In2Al2As2SbP (Pm, monoclinic), +2% biaxial strain in the (100) plane, other dimensions held by PET-OMAD-S+D3(BJ) (machine-learned potential) => energy relative to the unstrained cell 8.469 meV/atom, mean in-plane stress, positive in tension 2.555 GPa
NaLiMo2O4 (C2/m), -0.8% biaxial strain in the (100) plane by PBEsol => longest distance from O to its first shell of neighbours 2.387 Å, strain normal to the (100) plane 0.488 %
Ti3IrSi4 (Pm, monoclinic), -1% biaxial strain in the (001) plane by PBE => volume 14.5 Å³/atom
MgAl (R-3m, rhombohedral) by PBE => volume 19.7 Å³/atom